Calculated properties

| Formula | Space group | Theory | States at the Fermi level [per eV per atom] |
|---|---|---|---|
| Pd$_{2}$Au$_{3}$Al$_{2}$ | C2/m | r²SCAN | 0.26 |
| TiRh4Ir | Cmmm | r²SCAN | 0.93 |
| Y3CuIn5 | P-62m | r²SCAN | 0.40 |
| La5Sn2OSe | P4/mmm | r2SCAN+rVV10 | 0.61 |